{"compound": "CaCoP", "space_group": "C2/m", "method": "r2SCAN meta-GGA", "lightness in the CIE L*a*b* color space": 72, "a* coordinate in CIELAB color space": -1, "CIE b*": 6, "C* (CIELAB color)": 6}